Q: What does DFT (PBEsol) give for Bi(Cd) in wurtz-stannite Ag₂CdGeS₄ (1/4 substitution)?
A: The substitution energy E_sub is 1.72 eV.

Task: estimate the r2SCAN meta-GGA result for Br(S) (site 1 of 3) in BeLa₃LuS₇ (space group P6₃) (1/14 substitution).
Answer: substitution energy E_sub 0.66 eV